* Ti2CN (#166), P atom occupying a N lattice site, x_P = 14.3%: r2SCAN density of states within about 0.4 eV of the Fermi level 0.318 states/eV per atom
* molybdenum tetraboride (#71), neutral interstitial H, supercell of 40 atoms: PBEsol density of states within about 0.4 eV of the Fermi level 0.110 states/eV per atom
* zinc orthotellurate (#146), neutral Zn vacancy (site 1 of 3), supercell of 40 atoms: r2SCAN net spin moment of the cell 2 μB, largest spin moment on one atom 0.255 μB
* HfTiO4 (P21), (100) surface, 4.9 Å film: PET-OMat-S (machine-learned potential) surface energy 1.08 J/m2
* scandium indium oxide (ScInO3) (#161), (11-20) face, d_slab = 5.4 Å: SCAN electron affinity 3.51 eV
* SnGe2O6 (#15), vanadium atom occupying a Sn lattice site, 1 of 4 replaced: r2SCAN (remark: doubtful) largest spin moment on one atom 0.750 μB
* ordered W0.25Mo0.75 (#71): PBEsol lattice constant a 3.134 Å, lattice constant b 4.441 Å, lattice constant c 8.877 Å
* calcium lanthanum silicide (Ca3LaSi8) (#115), neutral Si vacancy (site 1 of 4), supercell of 24 atoms: PBE density of states within about 0.4 eV of the Fermi level 0.322 states/eV per atom